Simulation summary

At the transition-state theory on r2SCAN+rVV10 level, the reaction [C6H6N]* + HfCl4 → Cl* + [C6H6N]HfCl3 at a full inhibitor layer of aniline (bound by aniline + NH2* → C6H6N* + NH3; 3.8 per nm²) on monoclinic HfO$_2$(001) after amination to coverages of 3.8 nm⁻² bridging NH$_2$ and 3.8 nm⁻² bridging OH (A = 1.06 nm², P = 10 Pa) (remark: not checked against measurements; no saddle was found; the products lie above the transition state; the slab has a lower form; with estimated vibrations) shows a log10 of the reaction probability per collision (250 °C) of -9.3. At the transition-state theory on HSE06-D3(BJ)//r2SCAN+rVV10 level, the reaction O-H* + Ru(EtCp)2 → O-Ru(EtCp)* + EtCpH (Ru(EtCp)2 = bis(ethylcyclopentadienyl)ruthenium) at a full inhibitor layer of pivalic acid (bound by tBuCOOH + OH* → C5H9O2* + H2O; 2.8 per nm²), less one molecule per cell, on amorphous SiO2 with 4.1 OH per nm² (1.45 nm² cell, gas at 10 Pa) (remark: not checked against measurements; an unconfirmed saddle; one patch of a glass that a learned potential made; the slab has a lower form; with estimated vibrations) shows a log10 of the reaction probability per collision (250 °C) of -20.5. According to transition-state theory on optB88-vdW//r2SCAN+rVV10, the reaction HfCl4 → HfCl3* + Cl* at a full inhibitor layer of pyridine (bound by pyridine → pyridine*; 1.9 per nm²) on model ruthenium native oxide, disordered RuO$_2$ on Ru(0001), OH density 3.8 per nm² (A = 1.57 nm², P = 10 Pa) (remark: not checked against measurements; an upper limit; its electronic state is in doubt; one patch of a glass that a learned potential made; the reference layer relaxed to a lower form; with estimated vibrations) has a log10 of the reaction probability per collision (250 °C) of 0.0. At the transition-state theory on r2SCAN+rVV10 level, the reaction [C4H9S]* + TiBr4 → Br* + [C4H9S]TiBr3 at a full inhibitor layer of butanethiol (bound by BuSH → C4H9S* + ½ H2; 5.7 per nm²), less one molecule per cell, on bare Ru(0001) slab (A = 1.57 nm², P = 10 Pa) (remark: not checked against measurements; from a constrained structure, not a true saddle; the products lie above the transition state; the top may be a constrained point on the way into the layer; with estimated vibrations) shows a log10 of the reaction probability per collision (400 °C) of -5.2. At the transition-state theory on r2SCAN+rVV10 level, the reaction RuO4 → RuO3* + O* at a full inhibitor layer of 2,2,6,6-tetramethyl-3,5-heptanedione (enol) (bound by Hthd → C11H19O2* + ½ H2; 1.7 per nm²) on bare (100) face of TiN (A = 1.78 nm², P = 10 Pa) (remark: not checked against measurements; from a constrained structure, not a true saddle; its electronic state is in doubt; no saddle was found; with estimated vibrations) shows a log10 of the reaction probability per collision (250 °C) of 0.0. According to transition-state theory on optB88-vdW//r2SCAN+rVV10, the reaction Ru(EtCp)2 → C14H17Ru* + H* (by C-H scission; Ru(EtCp)2 = bis(ethylcyclopentadienyl)ruthenium) at a full inhibitor layer of butanethiol (bound by BuSH → C4H9S* + ½ H2; 5.9 per nm²), less one molecule per cell, on bare Cu(100) slab (A = 1.01 nm², P = 10 Pa) (remark: not checked against measurements; a higher saddle may lie on the way; the reference layer relaxed to a lower form; with estimated vibrations) has a log10 of the reaction probability per collision (250 °C) of -17.7. According to transition-state theory on r2SCAN+rVV10, the reaction MoO2Cl2 → MoO2Cl* + Cl* at a full inhibitor layer of phenylphosphonic acid (bound by PhPO3H2 → PC6H6O3* + ½ H2; 2.0 per nm²), less one molecule per cell, on bare Mo(110) slab (A = 1.54 nm², P = 10 Pa) (remark: not checked against measurements; an upper limit; with estimated vibrations) has a log10 of the reaction probability per collision (400 °C) of 0.0. At the transition-state theory on rev-vdW-DF2//r2SCAN+rVV10 level, the reaction [C6H6N]* + MoCl5 → Cl* + [C6H6N]MoCl4 at a full inhibitor layer of aniline (bound by aniline + OH* → C6H6N* + H2O; 3.3 per nm²) on hydroxylated hexagonal La2O3(0001), with 10.0 OH per nm² (1.20 nm² cell, gas at 10 Pa) (remark: not checked against measurements; from a constrained structure, not a true saddle; the constraint may raise the top; the slab has a lower form; the surface has many forms, and lower ones may exist; with estimated vibrations) shows a log10 of the reaction probability per collision (400 °C) of -2.9. At the transition-state theory on r2SCAN+rVV10 level, the reaction O-H* + MoOCl4 → O-MoOCl3* + HCl on amorphous InGaZnO4 with 6.9 OH per nm² (1.16 nm² cell, gas at 10 Pa) (remark: this method missed its lab check on sticking probabilities; a higher saddle may lie on the way; an unconfirmed saddle; from a constrained structure, not a true saddle; one patch of a glass that a learned potential made; the slab has a lower form; with estimated vibrations) shows a log10 of the reaction probability per collision (250 °C) of 0.0. According to transition-state theory on rev-vdW-DF2//r2SCAN+rVV10, the reaction [C6H5O3P]H* + Hf(NMe2)4 → [C6H5O3P]Hf(NMe2)3* + HNMe2 (Hf(NMe2)4 = tetrakis(dimethylamido)hafnium) at a full inhibitor layer of phenylphosphonic acid (bound by PhPO3H2 → PC6H6O3* + ½ H2; 2.0 per nm²) on bare W(110) slab (A = 1.48 nm², P = 10 Pa) (remark: not checked against measurements; an upper limit; with estimated vibrations) has a log10 of the reaction probability per collision (250 °C) of 0.0. According to transition-state theory on HSE06-D3(BJ)//r2SCAN+rVV10, the reaction O-H* + HfCp(NMe2)3 → O-Hf(C5H5)(NMe2)2* + HNMe2 (HfCp(NMe2)3 = (cyclopentadienyl)tris(dimethylamido)hafnium) on native cobalt oxide, modelled as wurtzite CoO(0001) with 5.7 bridging OH/nm² (A = 1.40 nm², P = 10 Pa) (remark: r2SCAN+rVV10 missed its lab check on sticking probabilities; an upper limit; no saddle was found) has a log10 of the reaction probability per collision (250 °C) of 0.0. At the transition-state theory on optB88-vdW//r2SCAN+rVV10 level, the reaction MoO2Cl2 → MoO2Cl* + Cl* at a full inhibitor layer of bis(dimethylamino)dimethylsilane (bound by SiMe2(NMe2)2 → SiC4H12N* + C2H6N*; 1.3 per nm²) on bare TiSi$_2$(001) in the C54 phase (A = 1.57 nm², P = 10 Pa) (remark: not checked against measurements; an upper limit; the slab has a lower form; with estimated vibrations) shows a log10 of the reaction probability per collision (400 °C) of 0.0. According to transition-state theory on rev-vdW-DF2//r2SCAN+rVV10, the reaction Ru(cymene)* + H2 → Ru(H2)* + cymene on amorphous MoO3 with 4.1 OH per nm² (a model of molybdenum's native oxide), carrying the product of Ru(cymene)(chd) → Ru(cymene)* + chd (1.46 nm² cell, gas at 10 Pa) (remark: not checked against measurements; a lower path may exist; from a constrained structure, not a true saddle; one patch of a glass that a learned potential made; the precursor's own reaction is doubtful; with estimated vibrations) has a log10 of the reaction probability per collision (250 °C) of -12.3. At the transition-state theory on optB88-vdW//r2SCAN+rVV10 level, the reaction [C2H3O2]* + Mo(PhEt)2 → [C2H3O2]Mo(PhEt)* + PhEt (Mo(PhEt)2 = bis(ethylbenzene)molybdenum) at a full inhibitor layer of acetic acid (bound by AcOH + OH* → C2H3O2* + H2O; 5.4 per nm²) on amorphous Al2O3 with 7.2 OH per nm² (1.11 nm² cell, gas at 10 Pa) (remark: not checked against measurements; an unconfirmed saddle; one patch of a glass that a learned potential made; the reference layer relaxed to a lower form; the slab has a lower form; with estimated vibrations) shows a log10 of the reaction probability per collision (250 °C) of -9.9.